rhombohedral SnSb$_{2}$Te$_{4}$ in R$\bar{3}$m, #166 by vdW-DF-cx => magnetic moment 0.00 μB/atom
hexagonal ScMgIn in P$\bar{6}$2m, #189 by r2SCAN+rVV10 => magnetic moment 0.00 μB/atom